Computed values

[ωB97M-V//ωB97X-D3(BJ)] gas-phase dissociation BMe2(acac) → BMe2 + acac, acac: acetylacetonato (remark: not checked against measurements): bond dissociation energy (BDE) at 0 K = 5.67 eV
[CCSD(T)//ωB97X-D3(BJ)] cleavage of the Fe(CO)₃–Cl bond in gas-phase FeCl(CO)₃ (remark: not checked against measurements; some of this molecule's thresholds have a large triples correction; a ground state's spin is unsure; spin-contaminated): bond dissociation energy (BDE) at 0 K = 3.60 eV
[ωB97M-V//ωB97X-D3(BJ)] the gas-phase dissociation TiCl4(thf) → TiCl3(thf) + Cl, thf: tetrahydrofuran (remark: not checked against measurements): bond dissociation energy (BDE) at 0 K = 2.85 eV
[B2GP-PLYP-D3(BJ)//ωB97X-D3(BJ)] gas-phase dissociation Co(MeCp)(C4H6) → Co(MeCp) + 1,3-C4H6, ligand: butadiene (remark: not checked against measurements): bond dissociation energy (BDE) at 0 K = 3.50 eV
[CCSD(T)//ωB97X-D3(BJ)] gas-phase dissociation CuCp(PH3) → Cu(PH3) + Cp (remark: not checked against measurements): bond dissociation energy (BDE) at 0 K = 4.05 eV
[PBE0-D3(BJ)//ωB97X-D3(BJ)] the gas-phase dissociation P(SMe)3 → P(SMe)2 + SMe (remark: not checked against measurements): bond dissociation energy (BDE) at 0 K = 2.58 eV
[r2SCAN-D4//ωB97X-D3(BJ)] the gas-phase dissociation TeH(NiPr2) → TeH + NiPr2 (remark: not checked against measurements): bond dissociation energy (BDE) at 0 K = 1.37 eV